amorphous InGaZnO<sub>4</sub>, Ga atom (bonded to 4 O; 2.86 Å from the defect) at an O vacancy holding two H (charge +2; as one H on metal and a hydroxyl; the missing O was bonded to 3 In; nearest metals In at 2.0 Å, In at 2.1 Å, In at 2.3 Å, Zn at 3.1 Å and In at 3.2 Å) / DFT (r2SCAN) (remark: not checked against measurements; a learned potential made the glass; without the cell's charged background, about 0.2 eV higher per unit of positive charge; with the core hole its sign may differ) / initial-state Ga 1s binding-energy shift (relative to its element's mean in the defect-free film): 0.11 eV / initial-state Ga 1s binding-energy shift (relative to the same atom without the defect): 0.07 eV